We ran r2SCAN with HSE06 band edges on H_i in Cd2 O17 P6 (P21/c, no. 14) (remark: By its imaginary polar vibration the perfect crystal would distort at 0 K, and these numbers are for the undistorted form) and found that its ε(+/-) − Ev is 3.98 eV and its Ec − ε(+/-) is 2.47 eV.